We ran r2SCAN+U on Hg2NiO6Te (R-3, rhombohedral) and found that its volume is 11.9 Å³/atom.
We ran r2SCAN+rVV10 on Ge2Ni2Y (I4/mmm, tetragonal) and found that its volume is 15.7 Å³/atom.